DFT results

PBEsol gives an interstitial bromine atom in fluorite calcium difluoride (in the lowest form on its migration path) (remark: not checked against measurements) a relaxation volume in charge state -1 with the Fermi level at the valence band maximum of 37.6 Å³ and a relaxation volume in charge state -1 with the Fermi level at the conduction band minimum of 26.8 Å³.
HSE06 predicts that yttrium on the aluminum site next to the nitrogen self-interstitial in aluminium nitride (in its lowest form at each charge) (remark: not checked against measurements) has a relaxation volume in charge state 0 of 21.6 Å³, a slope of the defect formation energy versus biaxial strain in the (001) plane (tensile positive) for charge state 0 of -609 meV/%, a strain sensitivity of the defect formation energy under [100] uniaxial tensile stress, signed minimum over orientations (q = 0) of -227 meV/% and a dE_f/dε for uniaxial stress ∥ [100] (ε > 0 in tension, q = 0, max. over orientations) of -211 meV/%.
HSE06 gives yttrium on the hafnium site next to yttrium on the zirconium site in hafnium zirconate in Pc (an ordered alloy, in its lowest form at each charge) (remark: the pair may not be bound; not checked against measurements) a relaxation volume in charge state -2 with the Fermi level at the valence band maximum of 14.5 Å³, a relaxation volume in charge state -2 with the Fermi level at the conduction band minimum of 11.0 Å³, a slope of defect formation energy vs. (001) biaxial tensile strain, charge state -2, Fermi level at VBM of -246 meV/% and a dE_f/dε (uniaxial stress ∥ [100], tensile ε > 0, q = -2, EF = E_VBM) of -22 meV/%.
DD-r2SCAN gives gallium on the silicon site next to an interstitial sodium atom in alpha-quartz silicon(IV) oxide in P3₂21 (in its lowest form at each charge) (remark: not checked against measurements) a relaxation volume in charge state +1 with the Fermi level at the valence band maximum of 20.8 Å³ and a relaxation volume in charge state +1 with the Fermi level at the conduction band minimum of 41.5 Å³.